{"formula": "zinc hexafluorostannate (ZnSnF6)", "sg": "Pm", "case": "+1% (100) biaxial strain", "xc": "PBE+D3(BJ)", "distance from Sn to its farthest first-shell neighbor [angstrom]": 2.110, "strain component in the direction normal to (100) [%]": -0.554}
{"formula": "Sn2Si4CGe5", "sg": "Cm", "case": "P = 6 GPa", "xc": "r²SCAN", "distance from Sn to its farthest first-shell neighbor [angstrom]": 2.231, "relative change in volume ΔV/V0 [%]": -6.338}
{"formula": "Mn5FeSn2", "sg": "Amm2", "case": "+1% uniaxial strain along [010]", "xc": "GGA-PBEsol", "distance from Sn to its farthest first-shell neighbor [angstrom]": 2.719, "mean transverse strain ε_trans [%]": -0.282}
{"formula": "Ag3Cu9Sn4", "sg": "Pm", "case": "+3% [001] uniaxial strain", "xc": "GGA-PBE", "distance from Sn to its farthest first-shell neighbor [angstrom]": 3.156, "mean transverse strain ε_trans [%]": -0.992}
{"formula": "SnGeSSe", "sg": "Pmc21", "case": "+1% uniaxial strain along [001]", "xc": "rev-vdW-DF2", "distance from Sn to its farthest first-shell neighbor [angstrom]": 2.855, "mean transverse strain ε_trans [%]": -0.178}
{"formula": "Cu4In3Sn", "sg": "Pmm2", "case": "+2% [100] uniaxial strain", "xc": "GGA-PBE", "distance from Sn to its farthest first-shell neighbor [angstrom]": 2.833, "mean transverse strain ε_trans [%]": -0.639}
{"formula": "SnSi2Ge3", "sg": "Imm2", "case": "-1.2% biaxial strain in the (001) plane", "xc": "GGA-PBE", "distance from Sn to its farthest first-shell neighbor [angstrom]": 2.662, "strain component in the direction normal to (001) [%]": 0.896}
{"formula": "Ag2PdSn", "sg": "Pm", "case": "-1% (100) biaxial strain", "xc": "r²SCAN", "distance from Sn to its farthest first-shell neighbor [angstrom]": 3.220, "strain component in the direction normal to (100) [%]": 1.422}
{"formula": "alpha-SnSe", "sg": "Pnma", "case": "+1.2% biaxial strain in the (100) plane", "xc": "rev-vdW-DF2", "distance from Sn to its farthest first-shell neighbor [angstrom]": 2.839, "strain component in the direction normal to (100) [%]": -0.564}
{"formula": "Pb2SnS2Te", "sg": "Immm", "case": "-3% (001) biaxial strain", "xc": "GGA-PBEsol", "distance from Sn to its farthest first-shell neighbor [angstrom]": 2.933, "strain component in the direction normal to (001) [%]": 2.317}
{"formula": "SnGe", "sg": "Fmmm", "case": "+3% (001) biaxial strain", "xc": "GGA-PBE", "distance from Sn to its farthest first-shell neighbor [angstrom]": 3.311, "strain component in the direction normal to (001) [%]": -3.912}
{"formula": "SnGeSi4N8", "sg": "Pm", "case": "+2.4% [100] uniaxial strain", "xc": "GGA-PBE", "distance from Sn to its farthest first-shell neighbor [angstrom]": 2.040, "mean transverse strain ε_trans [%]": -0.607}